DFT results

* pristine GaAs (110) facet, Mo atom (bonded to 6 F, and to As of the surface) of intact adsorbed MoF6, surface coverage 0.74 nm⁻²: HSE06 ΔSCF on r2SCAN+rVV10 geometries (remark: not checked against measurements; less sure, as electrons probably drifted into a level that the hole pulls down; functionals disagree widely; less sure for a transition metal in a compound) Mo 3d5/2 BE shift from Mo with 6 bonded F neighbors in MoF6 vapor -6.42 eV
* Co(0001) (clean surface), Mo atom (bonded to O and 4 Cl, and to 2 Co of the surface) of intact adsorbed MoOCl4, surface coverage 1.19 nm⁻²: RPBE ΔSCF on r2SCAN+rVV10 geometries (remark: not checked against measurements; at best metastable, as a reacted form is lower; about the mean of a spin-split line; less sure for a transition metal in a compound) Mo 3d5/2 CLS after adding the surface's pre-adsorption work function (ref. Mo bonded to O and 4 Cl in MoOCl4 gas) -6.15 eV
* fluorinated (111) face of bixbyite-structured In2O3 carrying 3.4 bridging fluorine atoms per square nanometer, Mo atom (in F5Mo; bonded to 5 F, and to O of the surface) of reacted MoF6 (split into F5MoO (with O from the slab, on In) and F (on In)), surface coverage 0.56 nm⁻²: PBEsol ΔSCF on r2SCAN+rVV10 geometries (remark: not checked against measurements; other products may be lower; less sure, as electrons probably drifted into a level that the hole pulls down; less sure for a transition metal in a compound) Mo 3d5/2 BE shift from Mo with 6 bonded F neighbors in MoF6 vapor -4.11 eV